* Si, Rh_i, charge 0, spin 1/2, about C2v symmetry, nucleus: Si with 4 Si at 2.35 to 2.36 Å, 4.44 Å from the atom with the most spin, mean of 4 alike: PBEsol on HSE06 geometries (remark: not a gapped ground state in this method; sensitive to the k-mesh; the isotropic part lacks core polarization) Si-29 contact hyperfine constant -8.79 MHz, A_dip(²⁹Si) (A∥ = A_iso + 2A_dip) -1.46 MHz